When ScBr<sub>3</sub> (scandium tribromide) (R-3, #148) is calculated with r²SCAN+rVV10, the ΔE<sub>f</sub> is -2.0 eV atom⁻¹. As measured, it has a formation enthalpy of -743.1 kJ/mol, or -1.925 eV/atom (298 K). When ordered Ga<sub>0.5</sub>Al<sub>0.5</sub>N (Pmm2, #25) is calculated with HSE06, the ΔE<sub>f</sub> is -1.0 eV atom⁻¹. When GaSe (gallium(II) selenide) (C2/m, #12) is calculated with r²SCAN+rVV10, the ρ is 4.74 g/cm³, the E<sub>compound</sub> − E<sub>competing</sub> phases is 80 meV atom⁻¹ and the E<sub>coh</sub> is 3.46 eV atom⁻¹. Experimentally, GaSe (hexagonal, layered) has a density of 5.03 g/cm³. When the barium molybdenum arsenide BaMo<sub>3</sub>As<sub>3</sub> (P6<sub>3</sub>/m, #176) is calculated with r²SCAN+rVV10, from the Fermi surface, the average plasma frequency ω<sub>p</sub> is 1.83 eV.